Computed values

Crystal & Case & Functional & Remark & log10[uptake rate on Cu(111) / uptake rate on SiOCH] at 150 °C \\
\hline
bare Cu(111) vs. methylated amorphous SiO₂ standing in for SiOCH, σ(Si-CH₃) = 2.8 nm⁻², σ(OH) = 1.4 nm⁻² & initial uptake of isopropoxodimethylaluminium with no inhibitor, at 10 Pa precursor & transition-state theory on rev-vdW-DF2//r²SCAN+rVV10 (no better than guessing on published processes) & this method missed its lab check on sticking probabilities; first steps on ideal surfaces, not a film's selectivity; one patch of a glass that a learned potential made; the slab may have a lower form; this approach missed its lab check on selectivity; uptake on Cu(111) may be too high; uptake on SiOCH may be too high & -0.4 \\